Calculated properties

Calculations on InPS4 (space group I-4) with DFT-r2SCAN yield a density ρ of 3.04 g/cm³, an energy relative to competing phases of -7 meV atom⁻¹ and a cohesive energy (E_coh) of 3.41 eV atom⁻¹. In experiments on InPS4 (I-4), the density is 3.16 g/cm³ (tetragonal).